DFT results

zinc blende Al0.75Sc0.25N with Si on 2.08% of the cation sites and C on 2.08% of the anion sites, stress-free, one quasi-random Al35Sc12SiCN47 cell by r²SCAN (remark: the same calculation in HSE06 missed its lab check) → calculated band gap (counting any defect levels) 2.79 eV
anatase TiO2 with 1 Er for Ti and 1 Ta for Ti in 16 formula units, lowest arrangement found, stress-free, space group P1 by LDA (remark: not checked against measurements; 4f levels left out) → calculated band gap 2.09 eV
rock salt ZnO with Ca on 41.7% of the cation sites, stress-free, one quasi-random Zn28Ca20O48 cell by HSE06 on r2SCAN+rVV10 geometries (remark: this method missed its lab check) → calculated band gap (counting any defect levels) 3.64 eV
Sn-substituted Pca2₁ Hf0.5Zr0.5O2, 6.25% of cation sites, (001) thin film, in-plane biaxial strain +2%, one Hf15Zr15Sn2O64 quasirandom supercell, homogeneous ferroelectric switching with the path passing through the tetragonal polymorph by HSE06 on r2SCAN+rVV10 geometries (remark: the tetragonal structure is no minimum here, so the path may pass by others) → calculated band gap (at the transition state) 5.73 eV
polar orthorhombic (Pca21) ZrO2 with Sc on 12.5% of the cation sites and compensating vacancies on 3.12% of the O sites, (001) film, equibiaxial strain 0%, one SQS realization, cell contents Zr28Sc4O62 by HSE06 on r2SCAN+rVV10 geometries (remark: not checked against measurements) → calculated band gap (counting any defect levels) 5.18 eV
wurtzite ZnO with La on 8.33% of the cation sites and compensating vacancies on 4.17% of the cation sites, stress-free, one quasi-random Zn42La4O48 cell by HSE06 on r2SCAN+rVV10 geometries (remark: this method missed its lab check) → calculated band gap (counting any defect levels) 2.88 eV
perovskite-phase PbTiO3, (110)-oriented film under +2% biaxial strain, space group P1 by PBEsol (remark: not checked against measurements) → calculated band gap 2.02 eV
zinc and tin co-doped GaN, rocksalt phase, at 8.33% and 8.33% of the cation sites, respectively, zero external stress, random alloy modelled by one Ga40Zn4Sn4N48 SQS by HSE06 on r2SCAN+rVV10 geometries (remark: this method missed its lab check) → calculated band gap (counting any defect levels) 1.88 eV
non-polar orthorhombic (Pbcn) HfO2 with S on 3.12% of the anion sites, Hf32O62S2 cell at its equilibrium lattice parameters by PBEsol (remark: not checked against measurements) → calculated band gap (counting any defect levels) 3.34 eV
bilayer of ZrSSe (S-Zr-Se from the bottom) in AbC AbC stacking, site letters run upward through the stack, cations lowercase and anions uppercase by rev-vdW-DF2 (remark: not checked against measurements) → calculated band gap 0.57 eV
polar orthorhombic (Pca21) HfO2 with Gd on 12.5% of the cation sites and compensating vacancies on 3.12% of the O sites, (001)-oriented film at -2% biaxial strain, single Hf28Gd4O62 special quasirandom structure, lowest unconstrained polarization-switching path found for 32 formula units by HSE06 on r2SCAN+rVV10 geometries (remark: the saddle is unconfirmed; 4f levels left out) → calculated band gap (at the transition state) 5.59 eV
Al0.75Sc0.25N (wurtzite), Zr content 6.25% of cation sites, compensating cation vacancies 2.08% of cation sites, (0001)-oriented film at 0% biaxial strain, single Al32Sc12Zr3N48 special quasirandom structure, lowest unconstrained polarization-switching path found for 48 formula units by HSE06 on r2SCAN+rVV10 geometries → calculated band gap (at the transition state) 3.57 eV
Hf0.75Zr0.25O2 in the tetragonal P42/nmc phase with 3.12% silicon substitution on the cation sublattice, zero external stress, random alloy modelled by one Hf23Zr8SiO64 SQS by HSE06 (remark: not checked against measurements; the tetragonal cell is distorted, and is tetragonal only on average) → calculated band gap (counting any defect levels) 5.83 eV
polar orthorhombic (Pca21) Hf0.5Zr0.5O2 with Sc on 12.5% of the cation sites and compensating vacancies on 3.12% of the O sites, in-plane lattice fixed to the polar phase's (111) plane at +2% biaxial strain, most stable orientation of this phase, one Hf14Zr14Sc4O62 special quasirandom structure by HSE06 on r2SCAN+rVV10 geometries (remark: not checked against measurements; the best-oriented polar phase is strongly distorted) → calculated band gap (counting any defect levels) 5.24 eV
a bilayer of SnSSe (Se-Sn-S from the bottom) on SnS2 in AbC BcA stacking, sites lettered from the bottom, anions in capitals, strained to a common lattice by LDA (remark: not checked against measurements) → calculated band gap 0.41 eV
TiO2 in the rutile structure with V on 1 of the Ti sites and N on 1 of the O sites in 16 formula units, space group Cm, lowest-energy configuration sampled, fully relaxed at zero pressure by r2SCAN+rVV10 (remark: not checked against measurements) → calculated band gap 1.96 eV
polar orthorhombic (Pca21) HfO2 with Sc on 9.38% of the cation sites and P on 9.38% of the cation sites, stress-free, one quasi-random Hf26Sc3P3O64 cell, uniform polarization reversal with oxygen crossing the cation planes, through Pbcm by HSE06 on r2SCAN+rVV10 geometries → calculated band gap (at the transition state) 5.36 eV
(Na, Y)-codoped w-ZnO with Na on 16.7% and Y on 16.7% of cation sites, zero external stress, random alloy modelled by one Zn32Na8Y8O48 SQS by HSE06 (remark: this method missed its lab check) → calculated band gap (counting any defect levels) 2.64 eV
polar orthorhombic (Pca21) Hf0.5Zr0.5O2 with Mg on 3.12% of the cation sites and compensating vacancies on 1.56% of the O sites, film orientation (001), biaxial strain +1%, one Zr16Hf15MgO63 SQS, switching path: uniform, polar ↔ spacer layer swap by HSE06 on r2SCAN+rVV10 geometries → calculated band gap (at the transition state) 5.19 eV
tetragonal P42/nmc Hf0.5Zr0.5O2 with Li substituting 6.25% of the cation sites and charge-compensating vacancies on 4.69% of the O sites, zero external stress, random alloy modelled by one Hf15Zr15Li2O61 SQS by HSE06 (remark: not checked against measurements; the tetragonal cell is distorted, and is tetragonal only on average; nearer to cubic than to tetragonal) → calculated band gap (counting any defect levels) 5.60 eV
polar orthorhombic (Pca21) HfO2 with Sc on 6.25% of the cation sites and V on 6.25% of the cation sites, stress-free, one quasi-random Hf28Sc2V2O64 cell, uniform polarization reversal through the tetragonal structure by HSE06 on r2SCAN+rVV10 geometries (remark: the tetragonal structure is distorted) → calculated band gap (at the transition state) 3.55 eV
(Li, P)-codoped w-GaN with Li on 8.33% and P on 8.33% of cation sites, stress-free, single Ga40Li4P4N48 special quasirandom structure, lowest-barrier path found without constraints for polarization reversal in 48 formula units by HSE06 on r2SCAN+rVV10 geometries → calculated band gap (at the transition state) 2.07 eV
monoclinic ZrO2 (P21/c) alloyed with Mg and Nb at 6.25% and 12.5% of the metal sites, respectively, zero external stress, random alloy modelled by one Zr26Nb4Mg2O64 SQS by HSE06 on r2SCAN+rVV10 geometries (remark: not checked against measurements) → calculated band gap (counting any defect levels) 4.57 eV
antipolar ZrO2 (orthorhombic, Pbca, No. 61) with cation-site occupancies of 6.25% Al and 3.12% Si and a compensating O-site vacancy fraction of 1.56%, zero external stress, random alloy modelled by one Zr29Al2SiO63 SQS by HSE06 on r2SCAN+rVV10 geometries (remark: not checked against measurements) → calculated band gap (counting any defect levels) 5.14 eV
zinc-blende-type AlN alloyed with Ga and Gd at cation fractions of 8.33% and 8.33%, respectively, zero external stress, random alloy modelled by one Al40Ga4Gd4N48 SQS by HSE06 on r2SCAN+rVV10 geometries (remark: this method missed its lab check; 4f levels left out) → calculated band gap (counting any defect levels) 4.22 eV
the 180° domain wall on (110) in polar orthorhombic (Pca21) Zr0.75Hf0.25O2, with the tetragonal pattern kept and the polar layers shifted by half a cell, cations ordered with one Hf in each 12-atom cell by HSE06 on r2SCAN+rVV10 geometries (remark: not checked against measurements) → calculated band gap (of a single domain, on the supercell's k-mesh) 5.60 eV, calculated band gap (with the walls, on the supercell's k-mesh) 5.52 eV, valence band edge relative to a single domain's 0.08 eV, conduction band edge relative to a single domain's 0.00 eV
perovskite CaTiO3 with 1 Ti replaced by C in a supercell of 8 formula units, P1 crystal, free of mechanical stress by HSE06 on r2SCAN+rVV10 geometries (remark: not checked against measurements) → calculated band gap 4.15 eV
h-BN-like Al0.67Sc0.33N with 16.7% Y substitution on the cation sublattice, layers constrained to be planar, +3% biaxial strain relative to the wurtzite phase's (0001) plane, one Al24Sc16Y8N48 SQS cell by HSE06 on r2SCAN+rVV10 geometries (remark: this method missed its lab check) → calculated band gap (counting any defect levels) 2.09 eV
parallel bilayer of GaSe-type AlTe in AbbA BccB stacking, site letters run upward through the stack, cations lowercase and anions uppercase by optB86b-vdW (remark: not checked against measurements) → calculated band gap 1.43 eV
tetragonal P42/nmc Hf0.5Zr0.5O2 with Mg substituting 6.25% of the cation sites and charge-compensating vacancies on 3.12% of the O sites, in-plane lattice fixed to the polar phase's (111) plane at -2% biaxial strain, most stable orientation of this phase, one Hf15Zr15Mg2O62 special quasirandom structure by HSE06 on r2SCAN+rVV10 geometries (remark: not checked against measurements; the tetragonal cell is distorted, and is tetragonal only on average) → calculated band gap (counting any defect levels) 5.74 eV
gallium and lutetium co-doped AlN, rocksalt phase, at 12.5% and 12.5% of the cation sites, respectively, zero external stress, random alloy modelled by one Al36Ga6Lu6N48 SQS by LDA (remark: the same calculation in HSE06 missed its lab check) → calculated band gap (counting any defect levels) 2.66 eV
polar orthorhombic (Pca21) ZrO2 with Ga on 6.25% of the cation sites and compensating vacancies on 1.56% of the O sites, clamped to the polar phase's (001) plane at +1% biaxial strain, in its own lowest orientation, one quasi-random Zr30Ga2O63 cell by HSE06 on r2SCAN+rVV10 geometries (remark: not checked against measurements) → calculated band gap (counting any defect levels) 5.11 eV